Relaxed structures from a DFT study of Ir on In's site in In2O3 (Ia-3); on the In site with 6 O at a mean 2.18 Å

They can include metastable forms, forms that only their symmetry keeps from distorting, and reference structures, such as a clean host or a free molecule. Many lattices were held, and may come from another functional. Learned potentials proposed many of the starting structures, and made any amorphous part.

A supercell with the defect (63 In, 1 Ir and 96 O atoms, charge +1, net moment 1 μB), relaxed in HSE06:
160
Lattice="0 -10.157 -10.157 0 -10.157 10.157 -10.157 0 10.157" pbc="T T T"
In -2.185 -10.185 -7.616
O -0.975 -11.588 -6.432
O -1.411 -8.811 -6.096
In -2.546 -12.359 -5.073
In -0.001 -10.166 -5.075
In 0 -5.079 -5.078
O -1.42 -13.895 -4.106
O -3.649 -8.815 -4.118
O -4.112 -11.577 -3.732
O -1.347 -11.13 -3.664
O -0.969 -6.502 -3.742
In 0 -12.703 -2.882
In -2.198 -15.243 -2.541
In -2.885 -10.156 -2.541
In -2.194 -5.081 -2.545
In -5.08 -12.704 -2.199
O -3.734 -14.27 -1.419
O -6.462 -11.135 -1.421
O -1.345 -9.186 -1.422
O -0.972 -13.84 -1.344
O -4.111 -8.741 -1.348
O -0.953 -3.647 -1.348
O -1.423 -16.63 -0.964
O -3.68 -11.505 -0.968
O -1.418 -6.415 -0.972
In -0.005 -15.242 0.008
In -2.544 -13.042 0.001
In -7.617 -12.34 -0.018
In -5.086 -10.154 -0.007
In 0 -10.157 0
In -2.539 -7.961 -0.004
In -5.079 -5.078 0
In -2.525 -2.876 -0.017
Ir 0 0 0
O -1.33 -1.293 0.903
O -3.649 -16.58 0.977
O -1.423 -11.501 0.968
O -6.504 -8.812 0.958
O -3.656 -6.418 0.968
O -0.864 -19.034 1.287
O -4.12 -13.805 1.342
O -6.11 -11.57 1.347
O -8.916 -11.012 1.32
O -0.97 -8.731 1.343
O -4.098 -3.647 1.338
O -1.349 -14.266 1.418
O -3.742 -9.189 1.415
O -6.43 -6.052 1.423
O -1.346 -4.078 1.411
In -0.002 -12.695 2.196
In -5.074 -7.612 2.193
In -0.001 -2.537 2.188
In -2.885 -15.228 2.544
In -2.196 -10.153 2.537
In -7.28 -10.131 2.528
In -2.884 -5.071 2.537
In -5.092 -12.692 2.882
In -10.133 -7.633 2.883
In 0 -7.611 2.882
In -5.084 -2.544 2.886
O -1.336 -16.217 3.644
O -4.107 -16.652 3.735
O -6.424 -14.261 3.66
O -9.183 -13.807 3.726
O -0.97 -11.573 3.739
O -3.743 -11.125 3.651
O -8.809 -9.205 3.658
O -6.049 -8.73 3.732
O -4.105 -6.499 3.733
O -1.343 -6.04 3.655
O -6.425 -4.107 3.661
O -3.735 -0.976 3.652
O -3.662 -13.889 4.104
O -6.515 -11.491 4.096
O -1.418 -8.808 4.106
O -8.731 -6.429 4.109
O -3.661 -3.736 4.109
In -2.535 -17.432 5.067
In -5.076 -15.23 5.082
In -7.617 -13.04 5.083
In -2.546 -12.35 5.07
In -5.079 -10.157 5.078
In 0.001 -10.148 5.075
In -7.611 -7.964 5.087
In -2.54 -7.274 5.074
In -5.081 -5.084 5.075
In 0 -5.078 5.078
In -7.622 -2.883 5.089
In -5.078 0 5.078
O -6.496 -16.578 6.048
O -1.426 -13.885 6.048
O -8.739 -11.505 6.051
O -3.643 -8.823 6.061
O -6.495 -6.425 6.052
O -6.052 -13.815 6.424
O -4.108 -11.584 6.425
O -9.187 -8.741 6.418
O -0.974 -6.507 6.431
O -6.05 -3.662 6.422
O -6.422 -19.338 6.505
O -3.732 -16.207 6.496
O -8.814 -14.274 6.502
O -1.349 -11.109 6.499
O -6.414 -9.188 6.506
O -3.734 -6.053 6.497
O -8.821 -4.097 6.513
In -5.072 -17.77 7.271
In -0.024 -12.681 7.273
In -5.065 -7.622 7.275
In -7.273 -15.243 7.62
In -7.961 -10.16 7.62
In -2.878 -10.183 7.629
In -7.272 -5.086 7.613
In -10.155 -17.777 7.969
In -5.083 -12.702 7.964
In -10.155 -7.618 7.962
O -8.811 -16.235 8.746
O -3.727 -14.262 8.734
O -6.415 -11.124 8.742
O -8.808 -6.048 8.739
O -6.059 -16.667 8.819
O -9.187 -11.583 8.815
O -1.24 -9.302 8.837
O -4.047 -8.744 8.81
O -6.037 -6.51 8.815
O -9.293 -1.28 8.87
O -6.501 -13.896 9.189
O -3.653 -11.502 9.199
O -8.734 -8.813 9.189
O -6.508 -3.734 9.181
O -8.827 -19.021 9.253
In -10.152 -5.072 10.149
In -7.632 -17.438 10.174
In -7.618 -12.353 10.161
In -5.071 -10.16 10.164
In -2.539 -7.973 10.175
In -7.613 -7.272 10.156
In -5.079 -5.079 10.157
O -8.739 -13.899 11.129
O -6.477 -8.809 11.125
O -8.734 -3.684 11.121
O -9.204 -16.666 11.506
O -6.046 -11.573 11.506
O -9.185 -6.474 11.501
O -8.812 -11.128 11.579
O -3.695 -9.179 11.578
O -6.423 -6.044 11.576
In -5.077 -7.61 12.356
In -7.963 -15.233 12.703
In -7.272 -10.157 12.698
In -7.959 -5.071 12.698
O -8.81 -9.185 13.821
O -9.188 -13.812 13.899
O -6.045 -8.737 13.89
O -6.509 -11.499 14.275
O -8.737 -6.419 14.263
In -7.611 -7.954 15.23
O -8.746 -11.503 16.253
O -9.182 -8.725 16.589
In -7.972 -10.129 17.773
